Simulation summary

Formula; Symmetry; Case; Functional; Remark; Result
Fe4Rh4Ni5; P-1; V_Ni^{0} (next to 5 Fe, 4 Ni and 3 Rh), 26-atom simulation cell; HSE06; -; "density of states within about 0.4 eV of the Fermi energy 0.354 states/eV per atom; spin polarization around the Fermi energy -33.78 %; total spin moment per cell 40.82 μB; maximum local spin moment 3.493 μB"
ScTiPd2; P4/mmm; -; optB88-vdW; -; density of states within about 0.4 eV of the Fermi energy 1.176 states/eV per atom
DyNi4Cd; F-43m; La_Dy, 1 in every 4 substituted; r²SCAN; not the ground state; "density of states within about 0.4 eV of the Fermi energy 0.947 states/eV per atom; spin polarization around the Fermi energy -37.71 %; total spin moment per cell 17.56 μB; maximum local spin moment 4.878 μB"
Hf4GaSnN2; P-6m2; Ga_Hf^{0} (site 1 of 2), 32-atom simulation cell; mBEEF; -; density of states within about 0.4 eV of the Fermi energy 0.360 states/eV per atom
LaCrFeP2; I-4m2; -; r2SCAN+rVV10; -; "density of states within about 0.4 eV of the Fermi energy 0.440 states/eV per atom; spin polarization around the Fermi energy -7.31 %; maximum local spin moment 1.965 μB"
Mg2Sc2CoPd7Ga4; Imma; large pair separation; PBEsol; -; "density of states within about 0.4 eV of the Fermi energy 0.514 states/eV per atom; spin polarization around the Fermi energy -2.20 %; total spin moment per cell 0.785 μB; maximum local spin moment 0.366 μB"
SrMgPd5P2; P4/mmm; -; optPBE-vdW; -; density of states within about 0.4 eV of the Fermi energy 0.353 states/eV per atom
Al6N3P2As; Pm; -; PBEsol; -; density of states within about 0.4 eV of the Fermi energy 0.056 states/eV per atom
HfTi5AlC3; R3m; -; TASK; -; density of states within about 0.4 eV of the Fermi energy 0.410 states/eV per atom
LaZrAs; P4/nmm; neutral La-on-Zr antisite, 24-atom cell; TM; -; density of states within about 0.4 eV of the Fermi energy 0.922 states/eV per atom
Ba3MgAg2; P4/mmm; Pt_Ag, 1 in every 8 substituted; r2SCAN+SOC; -; density of states within about 0.4 eV of the Fermi energy 0.841 states/eV per atom
MnPd14Cu; P4/mmm; Zn_Pd (site 4 of 5), 1 in every 28 substituted; N12; -; "density of states within about 0.4 eV of the Fermi energy 1.305 states/eV per atom; spin polarization around the Fermi energy 4.36 %; maximum local spin moment 3.758 μB"
HfRh4Ga3; P4/mmm; Rh_Ga^{0} (site 1 of 3), 32-atom simulation cell; r2SCAN+SOC; -; density of states within about 0.4 eV of the Fermi energy 0.406 states/eV per atom
barium hexafluoroiridate(IV); R-3m; -; r²SCAN; doubtful: the run may have ended in a false, metastable or unconverged electronic or spin state; "density of states within about 0.4 eV of the Fermi energy 0.471 states/eV per atom; spin polarization around the Fermi energy -89.58 %"
SrMgPdGe2; I-4m2; Ag_Pd, 1 in every 5 substituted; HSE06; -; density of states within about 0.4 eV of the Fermi energy 0.245 states/eV per atom
Sr2Rh3Sn; R-3m; Ba_Sr, 1 in every 8 substituted; r²SCAN; -; density of states within about 0.4 eV of the Fermi energy 0.559 states/eV per atom